Formula	Space group	experimental value	Theory	Result
sodalite-type C4A3	-	-	r2SCAN	occupation n_3p per Al atom 0.7; occupied Al 3p band centre relative to the VBM -2.60 eV; occupation n_2p per O atom 5.3; occupied O 2p band centre relative to the VBM -1.50 eV
C15H14Cl2N2O2	P-1	-	r²SCAN+rVV10	average volume per atom 10.3 Å³ per atom
CdSrOSe	P6_3mc	-	r2SCAN	electron DOS mass mde 0.22 m_0; conduction band effective density of states Nc at 300 K 2.7e+18 cm^-3; splitting between the lowest and second-lowest conduction bands 0.98 eV; effective mass of holes 0.98 m_0; density-of-states mass md* for holes 1.8 m_0; effective density of states for holes at T = 300 K 5.9e+19 cm^-3
SnMnLi2S4	Pc	-	r2SCAN	electron effective mass 1.70 m_0
Au8Ge	I4/mmm	-	r2SCAN	average volume per atom 17.6 Å³ per atom
OsRb2F8	Imm2	-	HSE06	calculated band gap Eg 3.24 eV
Ir3HoB2	P6/mmm	-	r2SCAN	bulk modulus B0 267 GPa
La5Si2Bi	I4/mcm	-	r2SCAN	elastic tensor component C11 101 GPa; elastic tensor component C12 31.3 GPa; elastic tensor component C13 35.1 GPa; elastic tensor component C33 58.6 GPa; elastic tensor component C44 22.4 GPa; elastic tensor component C66 21.7 GPa
D019 Mg3Y	-	-	r2SCAN	average volume per atom 25.1 Å³ per atom
Ca6P2NCl3	C2/m	-	r2SCAN	me* at 8° from [10−1] 0.49 m_0; me* at 7° from [101] 0.68 m_0; electron effective mass along b 0.72 m_0
Al2Zn9Ba	I4_1/amd	-	r2SCAN	occupation n_5p per Ba atom 6.0; normalized first moment of the occupied Ba 5p projected density of states about EF -13.52 eV; occupation n_3d per Zn atom 10; normalized first moment of the occupied Zn 3d projected density of states about EF -7.84 eV; occupation n_3p per Al atom 3.6; normalized first moment of the occupied Al 3p projected density of states about EF -3.72 eV
Hf2ZnIn	P4/mmm	-	r2SCAN	plasma energy ħω_p 4.40 eV; rms band velocity at the Fermi level 4.41 ×10⁵ m/s; electrical resistivity times electron MFP 11.9 ×10⁻¹⁶ Ω m²; lowest plasma frequency ωp 3.35 eV; Drude plasma energy (maximum over directions) 4.84 eV; ρλ along the most favorable axis 10.1 ×10⁻¹⁶ Ω m²
GaInAg6	R-3	-	r2SCAN	abs. cross section per particle volume (small sphere in water, 400–700 nm) 17 μm²/μm³; abs. cross section per particle volume (small sphere in water, 700–1350 nm) 2.7 μm²/μm³
PrB6	Pm-3m	-	r2SCAN	interband ε2 at 0.5 eV 9.0; interband ε2 at 0.75 eV 2.3; interband ε2 at 1 eV 0.88; interband ε2 at 1.25 eV 0.50; interband ε2 at 1.5 eV 0.52; interband ε2 at 2 eV 0.56
Al2Ga12Mg5	C2/m	-	r2SCAN	dNN(Ga–Ga) 2.57 angstrom; NN Ga–Al separation 2.67 angstrom; NN Mg–Ga separation 2.84 angstrom
In2AgLa8	Immm	-	r2SCAN	main component Vzz of the EFG tensor at Ag 5.13 ×10²¹ V/m²; asymmetry parameter η of the Ag EFG tensor 0.84; main component Vzz of the EFG tensor at In -3.69 ×10²¹ V/m²; asymmetry parameter η of the In EFG tensor 0.17; In quadrupolar coupling constant CQ (absolute value) 68.9 MHz; frequency of the uppermost In NQR line 11.5 MHz
MgY5	C2/m	-	r2SCAN	calculated band gap Eg 0.00 eV
GaPd2CaGe	P4/nmm	-	r2SCAN	NN Pd–Ge separation 2.47 angstrom; NN Pd–Ga separation 2.55 angstrom; NN Ca–Ge separation 3.23 angstrom
ZnCO3	Pnma	ZnCO3 (R-3c): bulk modulus 124 GPa; ZnCO3 (rhombohedral, R-3c): density 4.398 g/cm³	r2SCAN	rigidity modulus 46.7 GPa; Young's modulus (Y) 125 GPa; Poisson's ratio ν 0.34; ρ_calc 4.32 g/cm^3; bulk modulus of elasticity 127 GPa; universal elastic anisotropy index 0.22
BaHfSb2	R-3m	-	r²SCAN+rVV10	barium 5d density of states at the Fermi energy per eV per barium atom 0.17; hafnium 5d density of states at the Fermi energy per eV per hafnium atom 0.23; antimony 5s density of states at the Fermi energy per eV per antimony atom 0.002; antimony 5p density of states at the Fermi energy per eV per antimony atom 0.13
ZnNi4V	C2/m	-	r2SCAN	abs. cross section per particle volume (small sphere in water, 400–700 nm) 12 μm²/μm³; abs. cross section per particle volume (small sphere in water, 700–1350 nm) 3.4 μm²/μm³
Ca4SrS5	C2/m	-	r²SCAN+SOC	valence-band spin-orbit splitting ΔSO 0.093 eV; valence-band spin splitting Δv 0.00 meV; coefficient α of the SOC-induced valence-band spin splitting 0.00 eV Å; conduction-band spin splitting Δc 0.00 meV; spin-splitting strength α in the conduction band 0.00 eV Å
PuCa2KO6	R3	-	HSE06	calculated band gap Eg 3.44 eV
C14H14CuN2O6	P-1	-	r²SCAN+rVV10	effective density of states for holes at T = 300 K 2.6e+20 cm^-3; energy separation to the next valence band of the same spin 0.38 eV; energy offset to the valence-band maximum of the other spin channel 0.38 eV